Simulation summary

Compound; Space group; Case; Theory; Remark; Result
Zr2WO4(PO4)2; Pbcn; (010) surface, ending in 2 O over 2 O (out of WO2), W (out of WO2) and 2 P, from the bulk band edges; HSE06; -; ionization potential 11.2 eV
chalcopyrite magnesium germanium diarsenide; -; Ge_As center, defect formation energy minimized over growth conditions; r²SCAN with HSE06 band edges; -; ΔHf (EF = E_VBM + Eg/2) 1.33 eV
cubic scandium sesquioxide; Ia-3, No. 206; (Vac_O + Vac_Sc) complex; PBE0; the host may rearrange around v_O–v_Sc(+2); charge-state transition level (2+/-) referenced to the VBM 1.77 eV
Ti6PdAl3; P2_1/m, No. 11; interchange of one Al atom and one Pd atom, charge: 0; r²SCAN; -; energy required to interchange two atoms on nearby lattice sites -0.11 eV
Ti2NiP5; Pnma; (100) surface, ending in P over P and TiNi; r²SCAN; -; electron work function 4.7 eV
Na2MgSi5O12; P2/c; Al on Si's site, site 2f at 0.5 0.85 0.25; r²SCAN with HSE06 band edges; further charges may be stable; photoluminescence linewidth at 300 K for recombination of a conduction-band electron with the defect in charge state 0 0.94 eV
La3CuSiSe7; P6_3, No. 173; Vac_Cu center; HSE06; further charges may be stable; "charge-state transition level (+/0) referenced to the VBM 0.08 eV; charge-state transition level (+/0) under the CBM 2.19 eV; charge-state transition level (0/-) referenced to the VBM 0.22 eV; charge-state transition level (0/-) under the CBM 2.06 eV"
Ni0.333Zn2.667V2O8; Cmce; random alloy; r²SCAN+U; -; formation energy -2.1 eV/atom